Computed values

| formula | system | functional | remark | ⁶⁷Zn NMR quadrupolar coupling parameter C_Q [MHz] |
|---|---|---|---|---|
| amorphous InGaZnO4 with a low mass density of 4.75 g cm⁻³ | Zn atom (bonded to 4 O at 1.92 to 2.02 Å), sample 5, generated by quenching, no defect introduced | LAK on r2SCAN geometries | such values missed their lab check; a learned potential made the glass | -5.9 |